DFT results

Within PBEsol on r2SCAN+rVV10 geometries, C in place of N at the 180° domain wall on (21-30) in wurtzite AlN (an IDB* with a kink every 2½ cells, whose step moves those kinks, charge -1, one defect per 123 Å² of wall) (remark: not checked against measurements; uncorrected for its images' field, which can attract the wall) is found to have an Eb (wall step through the defect, easier direction) of 0.985 eV, an Ea for the wall step through the defect, harder direction of 0.985 eV, an overall activation energy for the domain wall to cross the defect, easier direction of 1.411 eV and an overall activation energy for the domain wall to cross the defect, harder direction of 1.421 eV. Ta_Hf at the 180° domain wall on (010) in polar orthorhombic HfO2 (space group Pca2_1) (wall without tetragonal-mode reversal or polar-layer shift, moving with O kept inside its cation tetrahedron, one q = +1 defect per 53 Å² of wall, located at (0, 0, 0) in the non-polar parent cell) was studied in r2SCAN on r2SCAN+rVV10 geometries (remark: not checked against measurements; uncorrected for its images' field, which can attract the wall), where its Eb (wall step through the defect, easier direction) equals 0.416 eV, its Ea for the wall step through the defect, harder direction equals 0.459 eV, its overall activation energy for the domain wall to cross the defect, easier direction equals 0.493 eV and its overall activation energy for the domain wall to cross the defect, harder direction equals 0.493 eV. V_O at the 180° (110) DW in polar o-phase Hf0.5Zr0.5O2 (Pca2_1) (with the tetragonal pattern reversed and the polar layers in register, cations ordered in planes that alternate along c, charge +2, defect at (0.25, 0.25, 0.25) of the non-polar parent's cell, 4-fold O site, one defect per 74 Å² of wall, wall moving with oxygen crossing the cation plane) was studied in r2SCAN on r2SCAN+rVV10 geometries (remark: not checked against measurements; depends on the cell's width; a lower path may be missing; uncorrected for its images' field, which can attract the wall), where its Eb (wall step through the defect, easier direction) equals 0.518 eV, its Ea for the wall step through the defect, harder direction equals 0.537 eV, its overall activation energy for the domain wall to cross the defect, easier direction equals 0.518 eV and its overall activation energy for the domain wall to cross the defect, harder direction equals 0.537 eV. Within r2SCAN on r2SCAN+rVV10 geometries, Hf_Al substitutional defect at the 180° DW on (21-30) in wz-AlN (kinked IDB*, kink spacing 2½ cells, migrating by kink motion, charge state +1, one defect per 82 Å² of wall) (remark: not checked against measurements; uncorrected for its images' field, which can attract the wall) is found to have an Eb (wall step through the defect, easier direction) of 0.759 eV, an Ea for the wall step through the defect, harder direction of 0.768 eV, an overall activation energy for the domain wall to cross the defect, easier direction of 1.078 eV and an overall activation energy for the domain wall to cross the defect, harder direction of 1.083 eV.